First-principles data

According to r²SCAN, NbW2Mo3C6 in No. 156 has a cell length a of 2.935 Å and a unit-cell edge length c of 17.04 Å.